Calculated properties

r2SCAN meta-GGA run on alpha-gallium sesquioxide (R-3c), substitutional P impurity at the O site (P_O) finished: local moment on the P atom (charge +4, in its PAW sphere) = 0.29 μB
r2SCAN meta-GGA run on hawleyite (cadmium monosulfide), P interstitial defect (P_i) (remark: the spin is unsure; a lower state may be missing) finished: local moment on the P atom (charge 0, in its PAW sphere) = 0.24 μB